DFT results

| Formula | Space group | System | Method | Remark | Result | expt. |
|---|---|---|---|---|---|---|
| H₂CaCdO₂Cl₂ | P3m1 | superlattice, 3/3 stacking | SevenNet-0 (machine-learned potential) | - | formation energy -1.68 eV/atom | - |
| KNbO3 | Amm2 | - | PBE | - | lattice constant a 3.983 Å; lattice constant b 5.789 Å; lattice constant c 5.824 Å; density 4.451 g/cm³; mean distance to the nearest neighbour 2.076 Å; mean distance from Nb to its 6 nearest neighbours 2.041 Å | a = 4.007 Å (perovskite, on the paper's own axes), density = 4630 kg/m³ (single crystal) |
| NbMoS₄ (niobium molybdenum sulfide) | P-6m2 | - | PBE+D3(BJ) | doubtful | density of states within about 0.4 eV of the Fermi level 0.360 states/eV per atom | - |
| NbTaAsP | Cm | superlattice, 1/1 stacking | PBE | - | volume 16.8 Å³/atom | - |
| AlIn₂As₂Sb | Imm2 | - | PBE | - | density 4.925 g/cm³; mean distance to the nearest neighbour 2.636 Å; lattice constant a 4.360 Å; lattice constant b 4.396 Å; lattice constant c 18.58 Å; mean distance from In to its 4 nearest neighbours 2.718 Å | - |
| Al₂YSiGe | P3m1 | superlattice, 1/1 stacking | PBEsol | - | formation energy -0.43 eV/atom | - |
| NaInSe₂ (sodium indium selenide) | I-42d | - | PET-OMat-S+D3(BJ) (machine-learned potential) | - | formation energy -0.79 eV/atom | - |
| Hg₂TeSe | P3m1 | superlattice, 1/1 stacking | WC | - | volume 32.2 Å³/atom | - |